formula; space group; case; method; remark; result
β-Ga2O3; -; Li_Ga, q = -1, S = 1/2, 4-fold coordinated Ga site with a mean O–Ga distance of 1.84 Å, approximate Cs symmetry; DD-PBE0 on HSE06 geometries; -; "sum of Ga atomic spin populations -0.02 electrons; sum of Li atomic spin populations 0.00 electrons; sum of O atomic spin populations 1.02 electrons"
MgO; Fm-3m; Ga on Mg's site next to Ga on Mg's site, charge +1, spin 1/2, about C2v symmetry; r2SCAN on HSE06 geometries; this charge is never the stable one; "sum of Ga atomic spin populations 0.37 electrons; sum of Mg atomic spin populations 0.11 electrons; sum of O atomic spin populations 0.52 electrons"
wurtzite GaN; P6_3mc; Mn_Ga-O_N complex, charge state 0, total spin 5/2, point group approx. Cs; PBEsol on HSE06 geometries; -; "sum of Ga atomic spin populations 0.15 electrons; sum of Mn atomic spin populations 4.38 electrons; sum of N atomic spin populations 0.38 electrons; sum of O atomic spin populations 0.09 electrons"
ordered Hf0.5Zr0.5O2; Pc; Ga_Hf-Ta_Hf complex, ferroelectric orthorhombic phase with alternating (001) planes of Hf and Zr, q = +1, S = 1/2, near-C1 symmetry; DFT-HSE06; a lower, rearranged state exists; "sum of Ga atomic spin populations -0.01 electrons; sum of Hf atomic spin populations -0.01 electrons; sum of O atomic spin populations 1.03 electrons; sum of Ta atomic spin populations 0.00 electrons; sum of Zr atomic spin populations -0.01 electrons"